Computed values

| Crystal | Space group | Case | Functional | Typical nearest-neighbour Ni–Ni separation [angstrom] | Typical nearest-neighbor distance from Ni to W [angstrom] | Typical nearest-neighbour W–W separation [angstrom] |
|---|---|---|---|---|---|---|
| W | Im-3m | randomly distributed substitutional Ni on W sites, 3.0 for every 100 atomic sites of the perfect crystal | GGA-PBEsol | 5.32 | 2.69 | 2.70 |